DFT results

| Compound | Symmetry | System | Method | Remark | Result |
|---|---|---|---|---|---|
| boron arsenide (BAs) | - | Au diffusing interstitially, zinc-blende, singly positive | RPA+ on r²SCAN's orbitals | this method missed its lab check | migration energy for three-dimensional diffusion 0.65 eV |
| Hg2CdS3 | Cc | Cd migration by the vacancy mechanism, charge: 2, path: the easiest | HSE06 on a learned potential's paths | - | migration barrier E$_{m}$ 0.90 eV |
| strontium titanate (SrTiO$_{3}$) | - | Be diffusing interstitially, tetragonal, doubly positive | RPA+ on HSE06's orbitals | this method missed its lab check | migration energy for three-dimensional diffusion 1.33 eV |
| TaB | Cmcm | B migration by the vacancy mechanism, path: the easiest | r²SCAN on a learned potential's paths | - | migration barrier E$_{m}$ 1.59 eV |